DFT results

Q: What does r2SCAN give for Cl_O in a-InGaZnO₄ (cooling rate 270 K/ps) (at an O site originally bonded to Ga at 1.90 Å, Ga at 2.04 Å, In at 2.12 Å, In at 2.30 Å) (remark: a learned potential made the glass; not checked against measurements; one site in one model; includes a lasting rearrangement of the glass)?
A: The (1+/1-) thermodynamic transition level below the conduction band edge is -0.95 eV.